First-principles data

We ran r2SCAN+rVV10 on the reaction Cu(dmap)2 → C10H23CuN2O2* + H* (by C-H scission, with the H going to the surface's N; Cu(dmap)2 = bis(1-dimethylamino-2-propoxo)copper) on TiN(100) (clean surface) (1.78 nm² cell) and found that its length of the new H-N bond in the product is 1.04 Å.
When the reaction Mo(PhEt)2 → C16H19Mo* + H* (by C-H scission, with the H going to the surface's N; Mo(PhEt)2 = bis(ethylbenzene)molybdenum) on bare cubic TaN(100), distorted (1.54 nm² cell) is calculated with r2SCAN+rVV10 (remark: a structure isn't fully relaxed; the ideal slab's distortion is peculiar to this cell), the length of the new H-N bond in the product is 1.03 Å.
We ran r2SCAN+rVV10 on the reaction Mo(NtBu)2(NMe2)* + H2 → MoH(NtBu)(NHtBu)(NMe2)* on amorphous HfO2 surface with 6.7 OH groups per nm² after bis(tert-butylimido)bis(dimethylamido)molybdenum reacts with O-H* to form O-Mo(NtBu)2(NMe2)* and release dimethylamine (2.39 nm² cell) (remark: one patch of a glass that a learned potential made; other bonds change too; the reference surface relaxed to a lower form) and found that its length of the new H-N bond in the product is 1.02 Å and its length of the new Mo-H bond in the product is 1.71 Å.
We ran r2SCAN+rVV10 on the reaction Ru(EtCp)* + H2 → RuH(EtCp)* + H* (with that H on an atom that held the fragment) on amorphous Si3N4 with 4.3 NH2 and 4.3 NH per nm², carrying the product of N-H* + Ru(EtCp)(NC4H4) → N-Ru(EtCp)* + pyrrole (1.16 nm² cell) (remark: its edge-sharing tetrahedra may be unusually reactive; one patch of a glass that a learned potential made; the precursor's own reaction is doubtful; the slab has a lower form) and found that its length of the new H-N bond in the product is 1.01 Å and its length of the new Ru-H bond in the product is 1.64 Å.